DFT results

[r2SCAN + SOC] Sr2ScInS5 [Cmc21], electrons: thermopower S with 1e+18 carriers/cm³ at 600 K = -559 μV/K, thermopower S with 1e+19 carriers/cm³ at 600 K = -362 μV/K, thermopower S with 1e+20 carriers/cm³ at 600 K = -178 μV/K, thermopower S with 1e+21 carriers/cm³ at 600 K = -45 μV/K
[r2SCAN + SOC] Cu₃NbO₄ [I4̄2m], electrons as charge carriers (remark: The undoped crystal's own electrons and holes change the coefficient by 10 μV/K or more up to 10¹⁹ per cm³ at 300 K, up to 10²⁰ at 600 K and up to 10²⁰ at 900 K, and the second set's often at heavier doping and lower temperature too. Those values hang on the overlap, and on giving electrons and holes the same relaxation time. r2SCAN can close a real gap. HSE06 gives these bands a gap of 1.35 eV): thermopower S with 1e+18 carriers/cm³ at 600 K = -71 μV/K, thermopower S with 1e+19 carriers/cm³ at 600 K = -72 μV/K, thermopower S with 1e+20 carriers/cm³ at 600 K = -78 μV/K
[HSE06 + SOC] BaCaTaN₃ [Cmcm], electrons as charge carriers: thermopower S with 1e+18 carriers/cm³ at 600 K = -560 μV/K, thermopower S with 1e+19 carriers/cm³ at 600 K = -364 μV/K, thermopower S with 1e+20 carriers/cm³ at 600 K = -183 μV/K, thermopower S with 1e+21 carriers/cm³ at 600 K = -77 μV/K
[r2SCAN + SOC] AgBiS2 [R-3m], holes (remark: The undoped crystal's own electrons and holes change the coefficient by 10 μV/K or more up to 10¹⁹ per cm³ at 600 K and up to 10²⁰ at 900 K, and the second set's often at heavier doping and lower temperature too. Those values hang on the gap, and on giving electrons and holes the same relaxation time. r2SCAN usually makes a gap too narrow. HSE06 gives these bands a gap of 0.67 eV): thermopower S with 1e+18 carriers/cm³ at 600 K = 223 μV/K, thermopower S with 1e+19 carriers/cm³ at 600 K = 454 μV/K, thermopower S with 1e+20 carriers/cm³ at 600 K = 299 μV/K, thermopower S with 1e+21 carriers/cm³ at 600 K = 128 μV/K
[r2SCAN + SOC] Mg₃N₂ [R3̄c], hole transport: thermopower S with 1e+18 carriers/cm³ at 600 K = 737 μV/K, thermopower S with 1e+19 carriers/cm³ at 600 K = 540 μV/K, thermopower S with 1e+20 carriers/cm³ at 600 K = 347 μV/K, thermopower S with 1e+21 carriers/cm³ at 600 K = 184 μV/K
[r2SCAN + SOC] CuCd₂InS₄ [I4̄2m], hole transport (remark: The undoped crystal's own electrons and holes change the coefficient by 10 μV/K or more up to 10¹⁸ per cm³ at 600 K and up to 10¹⁹ at 900 K, and the second set's often at heavier doping and lower temperature too. Those values, of which some even have their sign reversed, hang on the gap, and on giving electrons and holes the same relaxation time. r2SCAN usually makes a gap too narrow. HSE06 gives these bands a gap of 1.47 eV): thermopower S with 1e+18 carriers/cm³ at 600 K = 594 μV/K, thermopower S with 1e+19 carriers/cm³ at 600 K = 528 μV/K, thermopower S with 1e+20 carriers/cm³ at 600 K = 336 μV/K, thermopower S with 1e+21 carriers/cm³ at 600 K = 159 μV/K
[HSE06 + SOC] BaAuScSe₃ [P2₁/m], electrons as charge carriers: thermopower S with 1e+18 carriers/cm³ at 600 K = -545 μV/K, thermopower S with 1e+19 carriers/cm³ at 600 K = -348 μV/K, thermopower S with 1e+20 carriers/cm³ at 600 K = -154 μV/K, thermopower S with 1e+21 carriers/cm³ at 600 K = -36 μV/K
[HSE06 + SOC] ordered HfSe₁.₅S₁.₅ [Pm], electrons as charge carriers: thermopower S with 1e+18 carriers/cm³ at 600 K = -676 μV/K, thermopower S with 1e+19 carriers/cm³ at 600 K = -478 μV/K, thermopower S with 1e+20 carriers/cm³ at 600 K = -283 μV/K, thermopower S with 1e+21 carriers/cm³ at 600 K = -100 μV/K
[HSE06 + SOC] Rb2CdO2 [Pbcn], holes (remark: The holes are so heavy that they may hop rather than move in bands, which the calculation assumes): thermopower S with 1e+18 carriers/cm³ at 600 K = 832 μV/K, thermopower S with 1e+19 carriers/cm³ at 600 K = 634 μV/K, thermopower S with 1e+20 carriers/cm³ at 600 K = 436 μV/K, thermopower S with 1e+21 carriers/cm³ at 600 K = 240 μV/K
[HSE06 + SOC] HgAs₂O₆ [P3̄1m], electrons as charge carriers: thermopower S with 1e+18 carriers/cm³ at 600 K = -403 μV/K, thermopower S with 1e+19 carriers/cm³ at 600 K = -212 μV/K, thermopower S with 1e+20 carriers/cm³ at 600 K = -69 μV/K
[HSE06 + SOC] orthorhombic SiS₂, hole transport: thermopower S with 1e+18 carriers/cm³ at 600 K = 712 μV/K, thermopower S with 1e+19 carriers/cm³ at 600 K = 513 μV/K, thermopower S with 1e+20 carriers/cm³ at 600 K = 316 μV/K, thermopower S with 1e+21 carriers/cm³ at 600 K = 127 μV/K
[r2SCAN + SOC] EuGe2-type CaSi₂, electrons as charge carriers (remark: The undoped crystal's own electrons and holes change the coefficient by 10 μV/K or more up to 10²¹ per cm³ at 300 K, up to 10²¹ at 600 K and up to 10²¹ at 900 K, and the second set's often at heavier doping and lower temperature too. Those values hang on the overlap, and on giving electrons and holes the same relaxation time. r2SCAN can close a real gap): thermopower S with 1e+18 carriers/cm³ at 600 K = -22 μV/K, thermopower S with 1e+19 carriers/cm³ at 600 K = -22 μV/K, thermopower S with 1e+20 carriers/cm³ at 600 K = -22 μV/K, thermopower S with 1e+21 carriers/cm³ at 600 K = -23 μV/K
[r2SCAN + SOC] YInF6 [Fm-3m], holes: thermopower S with 1e+18 carriers/cm³ at 600 K = 882 μV/K, thermopower S with 1e+19 carriers/cm³ at 600 K = 683 μV/K, thermopower S with 1e+20 carriers/cm³ at 600 K = 485 μV/K, thermopower S with 1e+21 carriers/cm³ at 600 K = 286 μV/K
[r2SCAN + SOC] TlScSe₂ [R3̄m], hole transport (remark: The undoped crystal's own electrons and holes change the coefficient by 10 μV/K or more up to 10¹⁸ per cm³ at 900 K, and the second set's often at heavier doping and lower temperature too. Those values hang on the gap, and on giving electrons and holes the same relaxation time. r2SCAN usually makes a gap too narrow. HSE06 gives these bands a gap of 0.88 eV): thermopower S with 1e+18 carriers/cm³ at 600 K = 430 μV/K, thermopower S with 1e+19 carriers/cm³ at 600 K = 240 μV/K, thermopower S with 1e+20 carriers/cm³ at 600 K = 87 μV/K
[HSE06 + SOC] BiAl₂S₄ [P4/nnc], hole transport: thermopower S with 1e+18 carriers/cm³ at 600 K = 698 μV/K, thermopower S with 1e+19 carriers/cm³ at 600 K = 500 μV/K, thermopower S with 1e+20 carriers/cm³ at 600 K = 303 μV/K, thermopower S with 1e+21 carriers/cm³ at 600 K = 118 μV/K
[HSE06 + SOC] CaSc₂S₄ [Pnma], electrons as charge carriers: thermopower S with 1e+18 carriers/cm³ at 600 K = -544 μV/K, thermopower S with 1e+19 carriers/cm³ at 600 K = -348 μV/K, thermopower S with 1e+20 carriers/cm³ at 600 K = -165 μV/K, thermopower S with 1e+21 carriers/cm³ at 600 K = -68 μV/K
[HSE06 + SOC] LaBiO₃ [Pnma], electrons as charge carriers: thermopower S with 1e+18 carriers/cm³ at 600 K = -765 μV/K, thermopower S with 1e+19 carriers/cm³ at 600 K = -567 μV/K, thermopower S with 1e+20 carriers/cm³ at 600 K = -369 μV/K, thermopower S with 1e+21 carriers/cm³ at 600 K = -171 μV/K
[HSE06 + SOC] LaNbO₃(TeO₃) [P1̄], electrons as charge carriers (remark: The electrons are so heavy that they may hop rather than move in bands, which the calculation assumes): thermopower S with 1e+18 carriers/cm³ at 600 K = -756 μV/K, thermopower S with 1e+19 carriers/cm³ at 600 K = -558 μV/K, thermopower S with 1e+20 carriers/cm³ at 600 K = -359 μV/K, thermopower S with 1e+21 carriers/cm³ at 600 K = -160 μV/K
[HSE06 + SOC] Ca₄SnSe₅ [C2/m], hole transport: thermopower S with 1e+18 carriers/cm³ at 600 K = 683 μV/K, thermopower S with 1e+19 carriers/cm³ at 600 K = 484 μV/K, thermopower S with 1e+20 carriers/cm³ at 600 K = 288 μV/K, thermopower S with 1e+21 carriers/cm³ at 600 K = 108 μV/K
[r2SCAN + SOC] CsCu₂Br₃ [Cmcm], electrons as charge carriers: thermopower S with 1e+18 carriers/cm³ at 600 K = -450 μV/K, thermopower S with 1e+19 carriers/cm³ at 600 K = -257 μV/K, thermopower S with 1e+20 carriers/cm³ at 600 K = -97 μV/K
[HSE06 + SOC] MgB2O4 [C2/c], electrons: thermopower S with 1e+18 carriers/cm³ at 600 K = -517 μV/K, thermopower S with 1e+19 carriers/cm³ at 600 K = -321 μV/K, thermopower S with 1e+20 carriers/cm³ at 600 K = -143 μV/K
[r2SCAN + SOC] AgAsS [Pnma], electrons (remark: The undoped crystal's own electrons and holes change the coefficient by 10 μV/K or more up to 10¹⁹ per cm³ at 300 K, up to 10¹⁹ at 600 K and up to 10²⁰ at 900 K, and the second set's often at heavier doping and lower temperature too. Those values hang on the gap, and on giving electrons and holes the same relaxation time. r2SCAN usually makes a gap too narrow. HSE06 gives these bands a gap of 0.60 eV): thermopower S with 1e+18 carriers/cm³ at 600 K = -72 μV/K, thermopower S with 1e+19 carriers/cm³ at 600 K = -151 μV/K, thermopower S with 1e+20 carriers/cm³ at 600 K = -188 μV/K, thermopower S with 1e+21 carriers/cm³ at 600 K = -61 μV/K
[r2SCAN + SOC] Tm(OH)₂Cl [P2₁/m], hole transport: thermopower S with 1e+18 carriers/cm³ at 600 K = 682 μV/K, thermopower S with 1e+19 carriers/cm³ at 600 K = 484 μV/K, thermopower S with 1e+20 carriers/cm³ at 600 K = 291 μV/K, thermopower S with 1e+21 carriers/cm³ at 600 K = 127 μV/K
[r2SCAN + SOC] Ca2B2O5 [P21/c], holes: thermopower S with 1e+18 carriers/cm³ at 600 K = 752 μV/K, thermopower S with 1e+19 carriers/cm³ at 600 K = 554 μV/K, thermopower S with 1e+20 carriers/cm³ at 600 K = 355 μV/K, thermopower S with 1e+21 carriers/cm³ at 600 K = 150 μV/K
[HSE06 + SOC] KAuS [Cmcm], holes: thermopower S with 1e+18 carriers/cm³ at 600 K = 679 μV/K, thermopower S with 1e+19 carriers/cm³ at 600 K = 482 μV/K, thermopower S with 1e+20 carriers/cm³ at 600 K = 293 μV/K, thermopower S with 1e+21 carriers/cm³ at 600 K = 138 μV/K
[HSE06 + SOC] Ba₂GeSe₂S₂ [P2₁/m], hole transport: thermopower S with 1e+18 carriers/cm³ at 600 K = 597 μV/K, thermopower S with 1e+19 carriers/cm³ at 600 K = 400 μV/K, thermopower S with 1e+20 carriers/cm³ at 600 K = 212 μV/K, thermopower S with 1e+21 carriers/cm³ at 600 K = 61 μV/K
[r2SCAN + SOC] MgCuP [Pnma], electrons as charge carriers (remark: The undoped crystal's own electrons and holes change the coefficient by 10 μV/K or more up to 10¹⁸ per cm³ at 300 K, up to 10¹⁹ at 600 K and up to 10²⁰ at 900 K, and the second set's often at heavier doping and lower temperature too. Those values hang on the gap, and on giving electrons and holes the same relaxation time. r2SCAN usually makes a gap too narrow. HSE06 gives these bands a gap of 0.50 eV): thermopower S with 1e+18 carriers/cm³ at 600 K = -28 μV/K, thermopower S with 1e+19 carriers/cm³ at 600 K = -178 μV/K, thermopower S with 1e+20 carriers/cm³ at 600 K = -133 μV/K
[HSE06 + SOC] Ag3SbS4 [I-42m], electrons: thermopower S with 1e+18 carriers/cm³ at 600 K = -370 μV/K, thermopower S with 1e+19 carriers/cm³ at 600 K = -185 μV/K, thermopower S with 1e+20 carriers/cm³ at 600 K = -65 μV/K
[r2SCAN + SOC] AsP3 [Cm], electrons (remark: The undoped crystal's own electrons and holes change the coefficient by 10 μV/K or more up to 10¹⁸ per cm³ at 300 K, up to 10²⁰ at 600 K and up to 10²⁰ at 900 K, and the second set's often at heavier doping and lower temperature too. Those values hang on the gap, and on giving electrons and holes the same relaxation time. r2SCAN usually makes a gap too narrow. HSE06 gives these bands a gap of 0.55 eV): thermopower S with 1e+18 carriers/cm³ at 600 K = -123 μV/K, thermopower S with 1e+19 carriers/cm³ at 600 K = -177 μV/K, thermopower S with 1e+20 carriers/cm³ at 600 K = -216 μV/K, thermopower S with 1e+21 carriers/cm³ at 600 K = -81 μV/K
[r2SCAN + SOC] ordered Mg₀.₅Hg₀.₅Se [Pmn2₁], hole transport (remark: The undoped crystal's own electrons and holes change the coefficient by 10 μV/K or more up to 10¹⁸ per cm³ at 900 K, and the second set's often at heavier doping and lower temperature too. Those values hang on the gap, and on giving electrons and holes the same relaxation time. r2SCAN usually makes a gap too narrow. HSE06 gives these bands a gap of 1.28 eV): thermopower S with 1e+18 carriers/cm³ at 600 K = 563 μV/K, thermopower S with 1e+19 carriers/cm³ at 600 K = 368 μV/K, thermopower S with 1e+20 carriers/cm³ at 600 K = 188 μV/K, thermopower S with 1e+21 carriers/cm³ at 600 K = 73 μV/K
[HSE06 + SOC] SrCaMgP2 [Cmc21], electrons: thermopower S with 1e+18 carriers/cm³ at 600 K = -486 μV/K, thermopower S with 1e+19 carriers/cm³ at 600 K = -290 μV/K, thermopower S with 1e+20 carriers/cm³ at 600 K = -121 μV/K, thermopower S with 1e+21 carriers/cm³ at 600 K = -50 μV/K
[HSE06 + SOC] Hf2N2S [P-3m1], holes: thermopower S with 1e+18 carriers/cm³ at 600 K = 487 μV/K, thermopower S with 1e+19 carriers/cm³ at 600 K = 292 μV/K, thermopower S with 1e+20 carriers/cm³ at 600 K = 126 μV/K